## ZrReS4, Nb substituting for Re in a sheet, 1 in 6
HSE06 results
conduction band minimum below the vacuum level: 5.84 eV